Calculated properties

* subsurface interstitial Cl under the stepped Ru(10-15) surface, 1.0 Cl atoms/nm², most stable site 2.15 to 4.3 Å deep: rev-vdW-DF2 (remark: metastable, as a structure with a displaced host atom lies over 1 eV lower) greatest distance moved by a host atom 0.90 Å, host-lattice strain energy 4.77 eV
* Zn₂SnO₄ (P₄₁₂₂) with 12.5% of the Zn sites occupied by Al (3.1×10²¹ cm⁻³), periodic supercell, dopant charge state q = 0, site next to 6 O, undoped r2SCAN cell parameters, SOC not included: HSE06 on r2SCAN geometries (remark: not checked against measurements) v_doped/v_undoped (band velocity at the Fermi surface, supercell folding corrected) 0.99, spectral weight of the band crossing EF after unfolding 96 %, site-projected band weight on Al (Fermi surface) 0.9 %, projection of the pristine host band onto the atom the dopant replaces, at the Fermi surface 1.8 %
* Hf₀.₅Zr₀.₅O₂ (orthorhombic, (100) orientation) on Al₂O₃ (amorphous), O atom (bonded to 1 Al at 1.77 Å, 1 Hf at 2.10 Å and 1 Zr at 2.10 Å; 4.8 Å from the defect's centre; 0.1 Å into the orthorhombic Hf0.5Zr0.5O2 from the interface) at interstitial O (charge -2; 3.4 Å into the amorphous Al2O3 from the interface) in a stack: PBEsol ΔSCF on HSE06 geometries (remark: atoms' shifts narrowly missed their lab check; one small model of the interface; the alloy is an ordered stand-in; includes a wider rearrangement of the stack; a lower structure may be missing) oxygen 1s binding-energy shift relative to the mean line inside defect-free orthorhombic Hf₀.₅Zr₀.₅O₂ -0.29 eV, O 1s initial-state shift relative to the mean line in orthorhombic-phase Hf₀.₅Zr₀.₅O₂ without the defect -0.73 eV, core-hole screening contribution to the O 1s BE shift, referenced to the average over interior sites of defect-free o-Hf₀.₅Zr₀.₅O₂ 0.44 eV
* cubic diamond (carbon), Sn on a lattice site neighboring Al on a lattice site (Sn_{C}–Al_{C}), charge 0, spin 1/2, about Cs symmetry, nucleus: C with 4 C at 1.50 to 1.62 Å and 1 Al at 2.11 Å, 2.98 Å from the atom with the most spin, mean of 2 alike: PBEsol on HSE06 geometries carbon-13 contact hyperfine coupling -9.78 MHz, anisotropic ¹³C HFC A_aniso (A∥ = A_iso + 2A_aniso) 1.37 MHz, net unpaired spin inside the atomic Voronoi polyhedron 0.006 electrons
* near-interface N vacancy in Si₃N₄/GaN(11̄00), 4.4 Å deep in GaN, measured from interface 2, 4-fold coordinated by Ga: hybrid DFT (HSE06) (remark: one site in one model; this method missed its lab check) U_eff (q = 0) 0.09 eV
* beta-gallium oxide, Mo-for-Ga substitution (Mo_{Ga}), charge +1, spin 1, on the Ga site with 6 O at a mean 2.00 Å, about C1 symmetry, nucleus: Ga with 6 O at 1.92 to 2.12 Å, 3.12 Å from the atom with the most spin: PBEsol on HSE06 geometries (remark: the isotropic part lacks core polarization) ⁶⁹Ga isotropic hyperfine coupling 107 MHz, dipolar hyperfine coupling T(⁶⁹Ga) (A∥ = A_iso + 2T) 1.51 MHz
* tetragonal perovskite barium titanate, Ce-for-Ba substitution (Ce_{Ba}), best-case growth conditions for incorporation, μ_Ce = -3.38 eV and μ_Ba = -2.64 eV with the elemental standard states as zero: r2SCAN with HSE06 band edges (remark: the perfect host is probably unstable at 0 K; not checked against measurements) E_f(q = +2, EF = E_VBM) -5.23 eV, E_f(q = +1, EF = E_VBM) -3.31 eV, formation energy for EF in the middle of the band gap -1.92 eV
* the aqueous cleavage of the Si-H bond of Si(SiH3)(OH)2-H (a cluster model of silicon) by OH⁻ with N(CH3)4⁺, 3 further explicit waters, etchant at 1 mol/L, its parts already together, associative path: PBE0-D3(BJ)/SMD//B3LYP-D4 (remark: this method missed its lab check; the change with temperature is unreliable) log10 of the per-bond transition state theory rate in s⁻¹ at 80 °C with 1 M preformed etchant complex 6.0
* gaseous SiMe3F, name: fluorotrimethylsilane: G0W0@ωB97X-D3(BJ)//ωB97X-D3(BJ) (remark: not checked against measurements) EB of occupied level 8 (numbered from the HOMO, degenerate levels grouped) 22.4 eV, EB of occupied level 9 (numbered from the HOMO, degenerate levels grouped) 23.3 eV, EB of occupied level 10 (numbered from the HOMO, degenerate levels grouped) 36.4 eV
* bare Pt(111), ordered monolayer of the alkyne C14H26 (R-C≡CH → RCC* + ½ H2, R = dodecyl), 5 molecules per nm², 1 per cell: BEEF-vdW on rev-vdW-DF2 geometries (remark: this kind of calculation missed its lab check; such changes were mostly too negative) work function shift ΔΦ on coating -2.16 eV
* the aqueous cleavage of the Si-O bond of Si(OH)3-OAl(OH)3⁻ (a cluster model of a silicate of Al) by OH⁻, 3 further explicit waters, etchant at 1 mol/L, associative path: r2SCAN-D4/SMD//B3LYP-D4 (remark: this method missed its lab check; the change with temperature is unreliable; continuum solvation is poor at so high a charge; the metal has fewer neighbors than in many solids, so may react far more easily than its film; the metal may hold too few waters; forms with a further bridge, which can be much lower, were left out) common logarithm of the transition-state theory (TST) rate per bond per second in 1 molar etchant at 80 °C 1.9
* gas-phase oxidative addition Ru(acac)2(CO) + SiH2Cl2 → RuH(SiHCl2)(acac)2(CO), acac: acetylacetonate: ωB97M-V//ωB97X-D3(BJ) (remark: this method missed its lab check on transition metals' reaction enthalpies; the bond is only partly broken in the product) ΔH_rxn at 298 K -88.9 kJ mol⁻¹, ΔGr at 1 bar and 100 °C -22.5 kJ mol⁻¹, ΔGr at 1 bar and 200 °C -3.7 kJ mol⁻¹, ΔGr at 1 bar and 300 °C 15.0 kJ mol⁻¹, ΔGr at 1 bar and 400 °C 33.8 kJ mol⁻¹
* molybdenum phosphide (MoP) (space group P6̄m2), unsupported (0001) film with a thickness of 3.02 nm, made, 19 atomic planes, Mo termination on each side, ordered F adsorption on the top surface at 5.5 atoms nm⁻²: DFT (r2SCAN) density of states at the Fermi energy per conductor atom 0.533 states/(eV atom)
* V_Ga near the interface of pseudomorphic Al₀.₂₅Ga₀.₇₅N on GaN(0001), 1.6 Å into GaN from interface 2, N-polarity (0001̄) face of GaN touching Al₀.₂₅Ga₀.₇₅N, 4 bonds to N: hybrid DFT (HSE06) (remark: one site in one model; this method missed its lab check) ε(0/-1) − E_VBM, GaN 1.33 eV, EC − Et (0/-1, GaN) 1.88 eV, ε(0/-1) − E_VBM, Al₀.₂₅Ga₀.₇₅N 1.53 eV, EC − Et (0/-1, Al₀.₂₅Ga₀.₇₅N) 2.19 eV, ε(-1/-2) − E_VBM, GaN 1.81 eV, EC − Et (-1/-2, GaN) 1.40 eV
* HZO (HfZrO₄) (space group Pc), C-for-O substitution (C_{O}), on the O site with 2 Hf + 2 Zr neighbours at a mean 2.19 Å, and after electron capture on the O site with 2 Hf + 2 Zr neighbours at a mean 2.19 Å, net spin 0 μB at charge +4 and 1 μB at charge +3, metastable at charge +3: hybrid DFT (HSE06) (remark: it has rearranged away from the named sites; the host also self-traps holes; from an extrapolated curve; such barriers missed their lab check, and real ones can be far lower) Marcus-theory energy barrier to hole capture, initial charge +3 1.86 eV
* β-Ga2O3 (C2/m) with Ta on 8.33% of the Ga sites (3.2×10²¹ cm⁻³), periodic array of neutral dopants, site beside 6 O, at the undoped r2SCAN lattice, site symmetry m: DFT (r2SCAN) (remark: the same calculation in HSE06 missed its lab check; dopant states pin the Fermi level, so the carrier count is an estimate) relative change in optical effective mass due to spin-orbit coupling for the undoped host with rigid bands at the same electron density 0.0 %
* aqueous conversion of [Pd(SO4)(OH)(H2O)2]⁻ (square planar, singlet, ligand bound by 1 sulfuryl O) to [Pd(SO4)(OH)(H2O)]⁻ (square planar, singlet, ligand bound by 2 sulfuryl O), balanced by liquid water; ligand, in any protonation state: sulfate: LC-ωPBE-D3(BJ)/SMD//B3LYP-D4 with no outer waters (remark: not checked against measurements) standard Gibbs energy change (ΔG°, 25 °C) 2.6 kJ mol⁻¹
* amorphous indium-gallium oxide (1:2 In:Ga), In atom (with a share of the trapped electrons; neighbours O at 2.08, 2.12 and 2.17 Å; nearest metal Ga at 2.51 Å; 5.37 Å from the defect) at an O vacancy holding one H (charge -1; as H on metal; the missing O was bonded to 3 Ga; nearest metals Ga at 1.6 Å, Ga at 2.1 Å, Ga at 2.9 Å, In at 3.1 Å and In at 3.4 Å): DFT (r2SCAN) (remark: such values missed their lab check, which had only other elements; a learned potential made the glass; metals trap two of the electrons, and in HSE06 such forms are almost never as stable as charge +1; includes a lasting rearrangement of the glass) C_Q (e²qQ/h) of ¹¹⁵In -412 MHz, η (EFG) 0.62
* amorphous gallium-zinc oxide (5:1 Ga:Zn), O atom (bonded to 2 Ga and 1 Zn; 2.91 Å from the defect) at an O vacancy with one H 2.2 Å away (charge -1; as H on metal; the missing O was bonded to 2 Ga and 1 Zn; the metals nearest to the vacant site are Ga at 1.4 Å, Ga at 1.6 Å, Zn at 2.4 Å, Ga at 2.7 Å and Zn at 3.1 Å): DFT (r2SCAN) (remark: such values missed their lab check; a learned potential made the glass; metals trap two of the electrons) electric quadrupole coupling constant C_Q of the O-17 nucleus 5.00 MHz, η (EFG) 0.74
* Mo/o-Hf₀.₅Zr₀.₅O₂/Mo stack in short circuit ((001)-oriented Pca2_1 film, (110)-oriented metal), 8-cation-plane ordered-alloy film, bcc Mo electrodes strained to the film's in-plane lattice, abrupt monodomain model, P referenced to cubic fluorite, P pointing up (bottom to top), one O interstitial between cation planes 6 and 7 counted from the bottom, 1 per 79 Å², charge-neutral supercell, layers numbered from the interface P points away from: r2SCAN+rVV10 (remark: not checked against measurements) layer-averaged cation Bader charge (cation layer 1) 2.46 e, layer-averaged cation Bader charge (cation layer 2) 2.67 e, layer-averaged cation Bader charge (cation layer 3) 2.67 e, layer-averaged cation Bader charge (cation layer 4) 2.67 e, layer-averaged cation Bader charge (cation layer 5) 2.67 e, layer-averaged cation Bader charge (cation layer 6) 2.67 e
* substitutional gallium on an copper site in a-Cu₅₀Ta₅₀, arithmetic mean over sites: DFT (r2SCAN) (remark: this method missed its lab check; a learned potential made the glass; only 2 sites gave a value; sites were chosen for an easy hop of the host's atom) vacancy-mechanism activation energy referenced to Cu self-diffusion, ΔEm − Eb with Eb positive for attraction -0.25 eV
* bare monoclinic ZrO2(001), surface Zr atom (bonded to 5 O, and to O of the adsorbate; 1.2 Å below the adsorbate-free surface's top heavy atom; one of 2 alike) beside reacted MoO2Cl2 (split into ClMoO2 (on O and Zr) and Cl (on Zr)), coverage 0.93 per nm²: r2SCAN on r2SCAN+rVV10 geometries (remark: the surface is metastable, as it has a lower form; other products may be lower) ground-state q_Bader(Zr) 2.63 e, net Bader charge of the core-ionized zirconium atom, core-hole charge included 2.71 e, spread of initial-state Zr 3d5/2 binding-energy shifts over like sites (maximum minus minimum) 0.14 eV
* the aqueous cleavage of the Si-O bond of Si(CH3)(OH)2-OSiH3 (a cluster model of a low-k organosilicate) by HF, 6 further explicit waters, etchant at 1 mol/L, associative path: B3LYP-D4/C-PCM (remark: this method missed its lab check) Gibbs free energy at 25 °C of the upper point relative to the lower point (points taken from the ωB97M-V barrier) 63.2 kJ mol⁻¹
* the reaction Mo((CH3)3CN)2(N(CH3)2)2(g) + 5 SiHCl3(g) → MoSi2(s) + 3 SiCl4(g) + 2 CH3C(CH2)CH3(g) + 4 HCN(g) + 6 H2(g) + 3 HCl(g): RPBE//rev-vdW-DF2 (remark: this method missed its lab check, putting depositions too far uphill) ZPE-uncorrected reaction energy (electronic energies only) 8.22 eV, thermodynamic driving force as ΔG of reaction at 200 °C, each gas at 1 bar -1.00 eV, thermodynamic driving force as ΔG of reaction at 300 °C, each gas at 1 bar -2.60 eV, thermodynamic driving force as ΔG of reaction at 400 °C, each gas at 1 bar -4.20 eV